Relaxed structures from a DFT study of interstitial H at the Sb core of the 30° Shockley partial in AlSb (F-43m)

They can include metastable forms and reference structures, such as a clean host or a free molecule. Learned potentials proposed many of the starting structures, and made any amorphous part.

The defect in the dipole's cell (Al288HSb288, charge +1), relaxed in r2SCAN:
577
Lattice="23.3494 -21.4254 1.0394 22.1577 21.4254 -0.9375 0 0 17.4789" pbc="T T T"
Sb 13.613 10.246 -0.409
Al 16.154 11.126 -0.27
Al 31.303 11.161 -0.33
Sb 18.726 6.679 -0.22
Sb 26.315 6.674 -0.183
Al 21.256 7.561 -0.183
Al 28.83 7.564 -0.239
Sb 21.232 10.239 -0.198
Sb 28.798 10.238 -0.244
Al 23.758 11.126 -0.192
Sb 16.183 13.809 -0.239
Sb 23.768 13.805 -0.154
Al 18.72 14.692 -0.163
Al 26.291 14.698 -0.187
Al 26.39 4 -0.121
Sb 18.79 17.371 -0.065
Sb 26.34 17.378 -0.105
Al 16.45 0.448 0.038
Al 24.017 0.436 0.037
Al 21.326 18.277 -0.039
Sb 13.946 -0.476 0.082
Al 14.109 -3.146 0.281
Al 29.274 -3.121 0.251
Sb 34.467 -3.915 0.413
Al 11.643 -6.712 0.498
Al 34.447 -6.62 0.519
Sb 11.61 -4.034 0.481
Sb 9.133 -7.604 0.64
Al 6.706 -3.151 0.756
Sb 6.928 -0.464 0.85
Al 37.025 -3.074 0.908
Al 4.415 0.46 1.003
Sb 44.868 -0.468 1.188
Al 42.378 0.449 1.251
Sb 4.638 3.131 1.304
Sb 37.198 -0.415 1.381
Al 7.204 4.001 1.365
Sb 7.25 6.685 1.475
Al 37.582 4.077 1.624
Sb 37.626 6.737 1.674
Al 9.8 7.544 1.683
Sb 12.421 3.081 1.813
Sb 35.076 3.252 1.815
Al 32.59 7.629 1.807
Sb 32.569 10.29 1.832
Al 12.347 11.167 1.753
Al 14.959 3.996 1.945
Sb 14.907 6.677 1.86
Sb 30.097 6.683 1.939
Sb 17.43 10.243 1.927
Al 27.532 11.115 1.95
Al 30.163 4.007 2.005
Sb 22.526 6.672 2.01
Al 17.444 7.563 1.952
Al 25.047 7.556 2.002
Sb 25.014 10.23 1.99
Al 19.964 11.127 1.984
Sb 19.985 13.808 2.023
Sb 27.521 13.786 1.989
Al 22.515 14.7 2.04
Sb 32.747 -0.459 2.116
Sb 20.075 3.114 2.059
Sb 27.656 3.109 2.069
Al 22.597 3.997 2.075
Sb 22.58 17.379 2.134
Al 25.11 18.289 2.105
Sb 25.306 -0.457 2.22
Sb 17.715 -0.449 2.245
Al 20.225 0.442 2.215
Al 27.817 0.435 2.181
Al 12.751 0.456 2.27
Sb 20.397 -18.298 2.398
Al 22.918 -17.389 2.357
Sb 22.995 -14.714 2.445
Al 22.996 -6.689 2.449
Sb 22.933 -4.014 2.375
Al 17.864 -3.121 2.389
Al 25.455 -3.129 2.378
Al 17.977 -13.805 2.512
Al 25.523 -13.819 2.454
Sb 17.983 -11.134 2.541
Sb 25.552 -11.142 2.482
Al 28.085 -10.258 2.528
Al 20.5 -10.248 2.488
Sb 20.476 -7.575 2.47
Sb 28.077 -7.581 2.497
Al 15.416 -6.696 2.539
Sb 15.36 -4.024 2.475
Sb 30.569 -4.015 2.476
Al 33.094 -3.082 2.53
Al 30.611 -6.692 2.577
Al 35.057 0.713 2.628
Sb 33.17 -11.183 2.678
Al 12.929 -10.251 2.66
Sb 12.901 -7.579 2.68
Sb 35.717 -7.56 2.735
Al 10.391 -3.295 2.757
Al 7.874 -6.757 2.853
Sb 7.873 -4.099 2.929
Al 38.265 -6.708 2.975
Sb 10.422 -0.639 2.993
Sb 38.326 -4.026 3.071
Al 8.035 0.495 3.124
Al 40.886 -3.151 3.166
Sb 3.147 -0.452 3.192
Al 0.634 0.453 3.276
Sb 41.144 -0.481 3.415
Al 38.647 0.392 3.526
Sb 8.471 3.119 3.574
Sb 38.806 3.09 3.757
Al 11.069 3.915 3.942
Sb 11.068 6.619 3.904
Al 36.364 7.636 3.864
Al 33.874 4.183 4.007
Sb 33.832 6.823 3.999
Al 13.605 7.548 4.022
Sb 13.612 10.245 3.964
Al 31.31 11.144 4.042
Al 28.833 7.569 4.128
Sb 28.798 10.241 4.126
Al 16.151 11.131 4.101
Sb 16.177 13.818 4.134
Sb 16.261 3.109 4.168
Sb 31.432 3.107 4.177
Al 18.789 4.002 4.226
Al 26.386 3.996 4.246
Sb 18.725 6.678 4.151
Sb 26.319 6.672 4.185
Al 21.254 7.56 4.188
Sb 21.231 10.237 4.171
Al 23.757 11.125 4.179
Sb 23.767 13.803 4.218
Al 18.717 14.696 4.21
Al 26.289 14.697 4.19
Al 31.529 0.409 4.325
Sb 23.872 3.107 4.27
Sb 18.785 17.377 4.315
Sb 26.336 17.376 4.275
Al 21.324 18.281 4.33
Sb 21.513 -0.451 4.405
Sb 29.03 -0.462 4.406
Al 16.469 0.444 4.434
Al 24.025 0.435 4.388
Sb 24.177 -18.293 4.529
Al 26.718 -17.393 4.537
Al 21.651 -3.124 4.544
Sb 13.975 -0.461 4.513
Al 19.146 -17.401 4.597
Sb 26.791 -14.715 4.632
Al 21.738 -13.823 4.636
Sb 24.267 -7.58 4.64
Al 19.203 -6.686 4.649
Sb 19.137 -4.012 4.577
Sb 26.738 -4.022 4.583
Al 29.264 -3.125 4.626
Sb 19.221 -14.723 4.679
Al 29.333 -13.831 4.695
Sb 21.759 -11.146 4.667
Sb 29.365 -11.146 4.72
Al 24.283 -10.256 4.663
Al 16.717 -10.245 4.73
Sb 16.688 -7.575 4.717
Al 26.795 -6.697 4.667
Al 14.101 -3.138 4.664
H 10.728 -0.56 4.679
Sb 14.202 -11.126 4.827
Al 31.906 -10.258 4.84
Sb 31.92 -7.562 4.785
Sb 34.484 -3.913 4.777
Al 11.657 -6.736 4.911
Al 34.453 -6.62 4.886
Sb 9.14 -7.618 5.02
Sb 11.627 -4.077 4.957
Al 6.696 -3.141 5.153
Al 35.109 0.714 5.243
Al 37.063 -3.108 5.258
Sb 6.86 -0.46 5.314
Al 4.376 0.465 5.415
Sb 44.859 -0.46 5.55
Al 42.348 0.445 5.639
Sb 37.421 -0.483 5.731
Sb 4.624 3.136 5.683
Al 7.183 4.021 5.758
Al 37.605 4.079 5.949
Sb 7.243 6.7 5.854
Sb 37.633 6.739 6.019
Sb 35.116 3.23 6.137
Al 9.797 7.546 6.058
Al 12.345 11.167 6.124
Sb 12.4 3.033 6.186
Sb 14.898 6.658 6.231
Al 32.584 7.632 6.213
Sb 32.57 10.289 6.22
Al 14.933 3.97 6.315
Al 30.154 4.009 6.342
Sb 30.092 6.684 6.307
Al 17.434 7.553 6.321
Sb 17.426 10.235 6.295
Al 27.537 11.122 6.322
Sb 20.079 3.113 6.429
Sb 27.649 3.107 6.436
Al 22.601 3.998 6.445
Sb 22.529 6.673 6.379
Al 25.05 7.558 6.369
Sb 25.017 10.234 6.36
Al 19.959 11.12 6.352
Sb 19.982 13.8 6.39
Sb 27.532 13.795 6.362
Al 22.509 14.694 6.409
Sb 32.958 -0.398 6.474
Sb 22.571 17.373 6.501
Al 25.096 18.285 6.479
Sb 17.754 -0.455 6.62
Sb 25.279 -0.463 6.594
Al 20.255 0.443 6.582
Al 27.778 0.433 6.573
Al 22.918 -17.392 6.724
Sb 22.929 -4.017 6.739
Al 25.45 -3.133 6.747
Al 12.607 0.38 6.688
Sb 20.393 -18.3 6.769
Sb 22.996 -14.716 6.813
Al 25.526 -13.821 6.818
Sb 25.555 -11.142 6.849
Sb 20.474 -7.575 6.832
Al 22.994 -6.69 6.815
Sb 15.369 -4.029 6.847
Sb 30.593 -3.992 6.84
Al 17.872 -3.128 6.761
Al 17.982 -13.803 6.872
Sb 17.984 -11.134 6.902
Al 28.089 -10.254 6.895
Al 20.5 -10.248 6.853
Sb 28.087 -7.573 6.865
Al 15.425 -6.701 6.912
Al 30.622 -6.676 6.944
Al 33.125 -3.048 6.887
Al 12.94 -10.284 7.037
Sb 33.169 -11.182 7.051
Sb 12.927 -7.626 7.063
Sb 35.713 -7.559 7.108
Al 7.887 -6.731 7.223
Al 10.399 -3.133 7.188
Sb 7.906 -4.07 7.309
Al 38.259 -6.705 7.355
Sb 38.308 -4.021 7.466
Al 40.865 -3.138 7.542
Al 8.133 0.452 7.529
Sb 3.104 -0.456 7.575
Al 0.615 0.459 7.641
Sb 41.059 -0.459 7.814
Sb 10.486 -0.6 7.922
Sb 8.454 3.106 7.944
Al 38.551 0.472 7.97
Sb 38.785 3.148 8.137
Al 36.374 7.589 8.229
Al 11.045 3.902 8.294
Sb 11.066 6.61 8.274
Sb 13.61 10.24 8.332
Al 33.87 4.051 8.352
Sb 33.857 6.72 8.358
Al 13.6 7.542 8.389
Al 31.301 11.153 8.412
Sb 16.261 3.098 8.532
Sb 31.393 3.129 8.536
Sb 18.723 6.675 8.52
Al 28.83 7.559 8.5
Sb 21.229 10.236 8.541
Sb 28.797 10.232 8.496
Al 16.149 11.121 8.469
Al 23.754 11.124 8.547
Sb 16.179 13.805 8.5
Al 31.606 0.466 8.616
Sb 23.878 3.107 8.641
Al 18.786 3.999 8.593
Al 26.392 3.999 8.617
Sb 26.315 6.672 8.556
Al 21.253 7.558 8.556
Sb 23.763 13.803 8.588
Al 18.716 14.69 8.574
Al 26.284 14.699 8.557
Sb 26.327 17.377 8.648
Sb 29.097 -0.454 8.742
Sb 18.784 17.37 8.671
Al 21.317 18.277 8.695
Sb 21.528 -0.456 8.777
Al 16.506 0.434 8.804
Al 24.029 0.435 8.767
Sb 24.17 -18.289 8.901
Al 26.708 -17.385 8.911
Sb 19.149 -4.023 8.944
Sb 26.743 -4.016 8.95
Al 21.66 -3.128 8.914
Sb 14.019 -0.478 8.867
Al 19.145 -17.393 8.968
Sb 19.217 -14.715 9.048
Sb 26.786 -14.708 9.004
Al 21.737 -13.82 9.004
Sb 21.758 -11.143 9.035
Al 24.283 -10.253 9.03
Sb 24.268 -7.576 9.007
Al 19.21 -6.696 9.019
Al 26.798 -6.693 9.034
Al 14.116 -3.149 9.045
Al 29.273 -3.121 8.989
Al 29.327 -13.824 9.072
Sb 29.361 -11.14 9.093
Al 16.72 -10.264 9.098
Sb 16.699 -7.594 9.082
Sb 14.213 -11.177 9.192
Al 31.903 -10.256 9.21
Sb 31.915 -7.56 9.155
Sb 34.467 -3.913 9.152
Al 11.674 -6.783 9.279
Al 34.447 -6.618 9.258
Sb 11.653 -4.136 9.298
Sb 9.141 -7.616 9.388
Al 6.685 -3.132 9.514
Al 37.026 -3.072 9.645
Sb 6.799 -0.445 9.669
Al 4.324 0.471 9.795
Sb 44.86 -0.466 9.906
Al 42.373 0.45 9.978
Sb 37.204 -0.413 10.118
Sb 4.611 3.14 10.058
Al 7.177 4.017 10.119
Sb 7.239 6.697 10.227
Al 37.583 4.075 10.361
Sb 37.626 6.735 10.41
Al 9.793 7.545 10.422
Sb 12.392 3.021 10.544
Al 32.589 7.614 10.545
Al 12.344 11.167 10.491
Sb 35.076 3.25 10.553
Sb 14.895 6.649 10.598
Sb 32.573 10.271 10.568
Al 14.934 3.958 10.679
Al 30.162 4 10.744
Sb 22.528 6.672 10.748
Sb 30.095 6.675 10.677
Al 17.431 7.548 10.69
Al 25.048 7.555 10.74
Sb 17.422 10.231 10.666
Sb 25.013 10.229 10.729
Al 19.955 11.119 10.723
Al 27.531 11.111 10.688
Sb 27.52 13.781 10.727
Sb 20.084 3.113 10.794
Sb 27.655 3.105 10.808
Al 22.603 3.999 10.812
Sb 19.974 13.8 10.762
Al 22.501 14.693 10.778
Al 25.074 18.285 10.844
Sb 32.747 -0.458 10.856
Al 27.817 0.432 10.92
Sb 22.553 17.372 10.873
Sb 17.802 -0.463 10.977
Sb 25.305 -0.459 10.96
Al 12.666 0.376 11.026
Al 20.285 0.445 10.953
Sb 20.393 -18.297 11.136
Al 22.913 -17.386 11.093
Sb 22.934 -4.015 11.112
Al 17.894 -3.135 11.128
Al 25.456 -3.131 11.117
Sb 22.992 -14.711 11.182
Al 17.978 -13.807 11.249
Al 25.521 -13.816 11.189
Sb 25.549 -11.14 11.22
Al 20.5 -10.25 11.225
Sb 20.477 -7.576 11.207
Sb 28.076 -7.58 11.236
Al 22.997 -6.69 11.187
Sb 15.399 -4.052 11.208
Sb 30.568 -4.013 11.215
Sb 17.983 -11.137 11.278
Al 28.083 -10.258 11.268
Al 15.441 -6.722 11.278
Al 30.609 -6.691 11.316
Al 33.094 -3.082 11.269
Sb 33.167 -11.182 11.419
Al 12.953 -10.331 11.396
Sb 12.957 -7.685 11.411
Al 35.059 0.712 11.367
Sb 35.716 -7.56 11.474
Al 10.402 -3.311 11.524
Al 7.875 -6.76 11.589
Al 38.263 -6.708 11.713
Sb 7.873 -4.101 11.671
Sb 38.324 -4.026 11.81
Al 40.883 -3.15 11.904
Sb 3.045 -0.455 11.947
Al 7.989 0.473 11.898
Sb 10.373 -0.679 12.049
Al 0.562 0.462 12.023
Sb 41.147 -0.48 12.151
Al 38.65 0.393 12.265
Sb 8.461 3.102 12.31
Sb 38.803 3.093 12.499
Sb 11.066 6.611 12.639
Al 36.37 7.617 12.613
Al 11.062 3.905 12.66
Al 33.875 4.178 12.747
Sb 33.833 6.816 12.741
Sb 13.61 10.242 12.7
Al 13.603 7.544 12.754
Al 16.148 11.129 12.839
Al 31.308 11.122 12.777
Sb 16.274 3.105 12.896
Sb 31.43 3.104 12.918
Sb 18.728 6.678 12.887
Sb 26.316 6.668 12.924
Al 21.255 7.559 12.925
Al 28.831 7.56 12.867
Sb 21.229 10.235 12.909
Sb 28.795 10.229 12.863
Al 23.754 11.121 12.917
Sb 16.173 13.816 12.873
Al 18.712 14.694 12.95
Al 26.277 14.689 12.922
Sb 23.873 3.106 13.01
Al 18.797 4.003 12.959
Al 26.386 3.993 12.986
Sb 23.758 13.798 12.954
Sb 26.307 17.365 13.005
Sb 29.027 -0.462 13.148
Al 16.556 0.444 13.139
Al 24.036 0.434 13.136
Al 31.528 0.407 13.066
Sb 18.774 17.374 13.056
Al 21.31 18.281 13.073
Sb 14.096 -0.492 13.166
Sb 21.529 -0.453 13.16
Sb 24.157 -18.287 13.273
Al 19.143 -17.4 13.337
Al 26.697 -17.379 13.281
Sb 19.152 -4.018 13.324
Sb 26.735 -4.021 13.325
Al 21.663 -3.126 13.288
Sb 19.218 -14.722 13.42
Sb 26.781 -14.703 13.375
Al 21.735 -13.822 13.376
Al 29.325 -13.827 13.445
Sb 21.756 -11.145 13.408
Al 24.281 -10.255 13.403
Sb 24.265 -7.579 13.381
Al 19.212 -6.691 13.395
Al 26.794 -6.696 13.408
Al 14.143 -3.167 13.39
Al 29.263 -3.126 13.367
Sb 29.362 -11.142 13.465
Al 16.722 -10.256 13.474
Sb 16.701 -7.587 13.464
Sb 31.918 -7.561 13.524
Sb 34.483 -3.913 13.517
Sb 14.213 -11.152 13.585
Al 31.904 -10.257 13.58
Al 11.693 -6.871 13.613
Al 34.452 -6.619 13.625
Sb 11.713 -4.242 13.611
Sb 9.143 -7.644 13.747
Al 6.656 -3.146 13.869
Al 37.063 -3.108 13.998
Sb 6.705 -0.456 14.033
Al 35.112 0.712 13.983
Al 4.257 0.488 14.151
Sb 44.832 -0.461 14.309
Al 42.329 0.446 14.389
Sb 4.611 3.145 14.422
Sb 37.425 -0.483 14.471
Al 7.187 4.004 14.492
Sb 7.241 6.686 14.597
Al 37.605 4.078 14.697
Sb 37.633 6.737 14.775
Al 9.795 7.541 14.792
Sb 12.44 3.066 14.905
Sb 35.116 3.228 14.88
Al 12.344 11.166 14.861
Sb 10.418 -0.674 15.037
Al 14.967 3.996 15.043
Sb 14.91 6.676 14.964
Sb 30.091 6.682 15.048
Al 32.584 7.628 14.954
Sb 17.429 10.241 15.033
Sb 32.57 10.284 14.96
Al 30.153 4.007 15.083
Sb 22.528 6.672 15.118
Al 17.445 7.562 15.058
Al 25.05 7.556 15.109
Sb 25.015 10.231 15.098
Al 19.962 11.123 15.092
Al 27.535 11.115 15.058
Sb 19.981 13.801 15.13
Sb 27.526 13.787 15.091
Al 22.508 14.693 15.148
Sb 32.96 -0.399 15.214
Sb 20.08 3.114 15.167
Sb 27.648 3.107 15.178
Al 22.602 3.998 15.185
Sb 22.566 17.371 15.241
Al 25.088 18.28 15.214
Sb 25.279 -0.462 15.345
Al 12.81 0.429 15.289
Al 20.257 0.445 15.333
Al 27.778 0.433 15.318
Sb 17.757 -0.454 15.367
Sb 20.384 -18.299 15.512
Al 22.907 -17.388 15.469
Sb 22.93 -4.017 15.487
Al 17.885 -3.127 15.503
Al 25.451 -3.132 15.491
Sb 22.991 -14.712 15.555
Al 17.982 -13.804 15.617
Al 25.52 -13.816 15.563
Sb 25.552 -11.138 15.592
Al 28.086 -10.251 15.638
Al 20.5 -10.249 15.598
Sb 20.475 -7.576 15.582
Sb 28.086 -7.57 15.606
Al 22.995 -6.691 15.561
Sb 15.386 -4.038 15.588
Sb 30.593 -3.992 15.581
Al 33.124 -3.048 15.627
Sb 17.984 -11.135 15.652
Al 15.431 -6.711 15.653
Al 30.622 -6.676 15.684
Al 10.403 -3.271 15.711
Sb 33.167 -11.186 15.788
Al 12.944 -10.299 15.791
Sb 12.935 -7.643 15.817
Sb 35.712 -7.561 15.846
Al 7.881 -6.753 15.942
Sb 7.889 -4.09 16.007
Al 38.258 -6.706 16.095
Al 8.171 0.447 16.103
Sb 38.307 -4.022 16.207
Al 40.864 -3.139 16.287
Sb 3.078 -0.462 16.333
Al 0.596 0.462 16.399
Sb 41.055 -0.461 16.567
Al 38.548 0.47 16.717
Sb 8.507 3.077 16.664
Sb 38.784 3.145 16.882
Al 11.087 3.915 17.024
Sb 11.076 6.618 17.007
Al 36.37 7.602 16.982
Al 33.87 4.055 17.094
Sb 33.856 6.724 17.101
Al 13.611 7.551 17.125
Sb 16.262 3.115 17.27
Sb 31.394 3.131 17.277
Al 18.792 4.002 17.332
Al 31.608 0.468 17.357
Sb 23.876 3.109 17.382
Sb 21.512 -0.454 17.534
Sb 29.1 -0.453 17.484
Sb 24.168 -18.287 17.641
Al 19.142 -17.393 17.713
Al 26.707 -17.382 17.653
Sb 26.785 -14.707 17.746
Al 21.736 -13.82 17.749
Sb 19.142 -4.017 17.696
Sb 26.745 -4.015 17.692
Al 21.654 -3.126 17.66
Sb 19.217 -14.716 17.793
Al 29.328 -13.826 17.81
Sb 21.759 -11.143 17.779
Sb 29.362 -11.143 17.832
Al 16.716 -10.257 17.845
Al 24.284 -10.253 17.774
Sb 16.691 -7.586 17.835
Sb 24.27 -7.576 17.751
Al 19.205 -6.691 17.766
Al 26.799 -6.691 17.776
Al 31.904 -10.258 17.949
Sb 31.916 -7.563 17.895
Sb 14.206 -11.159 17.959
